{"compound": "MnTaGe4", "space_group": "#12", "system": "+2.4% strain along [010], no Poisson relaxation", "method": "PET-OMat-S (machine-learned potential)", "E_strain [meV atom⁻¹]": 3.759, "uniaxial stress (+ tensile, − compressive) [GPa]": 3.547}